Calculated properties

formula & space group & method & result \\
\hline
AlCuSSe & P$\bar{4}$, tetragonal & DFT-HSE06 & calculated direct gap E$_{g}$,dir 2.754 eV \\
MoNbNi$_{2}$Ti$_{4}$ & P4/mmm, tetragonal & DFT-r2SCAN & average volume per atom 14.9 A^3/atom \\